First-principles data

r2SCAN+rVV10 run on Rb3Sb2Br9 [P-3m1] finished: ΔHf = -1.3 eV/atom
r2SCAN run on Pu2CsF7 [Cmmm] finished: ΔHf = -3.9 eV/atom